DFT results

[RPBE//r2SCAN+rVV10] N-covered Ir(100) at a coverage of 6.8 N atoms/nm², starting from the clean surface, reaction N(g) → N(surface), 1.18 nm² cell (remark: r2SCAN+rVV10 missed its lab check): average reaction energy from zero to this coverage = -4.86 eV
[rev-vdW-DF2//r2SCAN+rVV10] (10-10)-oriented β-phase Si₃N₄, starting from a bare surface, with 13.6 adsorbed H per square nanometer, reaction 1/2 H2(g) → H(surface), 1.32 nm² cell (remark: not checked against measurements; a rebuilt layer, which a real surface needn't reach): average reaction energy from zero to this coverage = -0.88 eV, coverage-averaged reaction energy, 9.1 nm⁻² → this coverage = 0.28 eV